We ran GGA-PBE on CuAu-I-type GaSb₀.₅As₀.₅ (remark: doubtful: it includes the strain energy of another functional's geometry) and found that its energy of mixing from GaAs and GaSb in the F-43m structure is 27.64 meV/atom.
We ran PET-OMat-S (machine-learned potential) on Ga4SbAs3 (P-43m) and found that its energy of mixing from GaAs and GaSb in the F-43m structure is 22.62 meV/atom.
When cubic ordered GaSb₀.₇₅As₀.₂₅ (P-43m) is calculated with RPBE (remark: doubtful: it includes the strain energy of another functional's geometry), the energy of mixing from GaAs and GaSb in the F-43m structure is 19.78 meV/atom.